At the r²SCAN+rVV10//rev-vdW-DF2 level, the reaction 2 RuCl4(g) + 17/3 SiH3N(CH3)2(g) → Ru2Si3(s) + 8/3 SiHCl3(g) + 17/3 CH3NCH2(g) + 10 H2(g) (remark: this method missed its lab check, putting depositions too far uphill) shows an electronic energy change of the reaction, ΔE of -4.89 eV, a thermodynamic driving force as ΔG of reaction at 200 °C, each gas at 1 bar of -12.05 eV, a thermodynamic driving force as ΔG of reaction at 300 °C, each gas at 1 bar of -13.29 eV and a thermodynamic driving force as ΔG of reaction at 400 °C, each gas at 1 bar of -14.54 eV. According to PBEsol ΔSCF on r²SCAN+rVV10 geometries, an F atom (bonded to 2 Al of the surface) of reacted PF5 (split into F4HOP (with OH from the slab, with no bond to the surface) and F (on Al)) on surface-hydroxylated (0001) α-Al₂O₃ (areal density of bridging OH = 15.3 nm⁻²) (coverage 0.73 × 10¹⁴ cm⁻²) (remark: not checked against measurements; other products may be lower) has a core-level shift (CLS) of F 1s with respect to the mean over the distinct F atoms bound to P in the free PF₅ molecule of -5.32 eV.